1. 4H-SiC, boron-hydrogen pair (B_Si–H_i), polytype 4H, total charge Q = 0, local symmetry C_3v: DFT (r2SCAN) bond length H-C (at the defect, 96-site cell, one k-point) 1.091 Å, bond length B-H (at the defect, 96-site cell, one k-point) 1.552 Å, net spin moment 0 μB